SiSeS (I2_12_12_1) by PET-OMAD-S+D3(BJ) (machine-learned potential) (remark: doubtful: it relaxed to a cell whose proportions differ from the given one's by over 8%) → energy of mixing from SiS2 and SiSe2 in the I-42d structure 7.227 meV/atom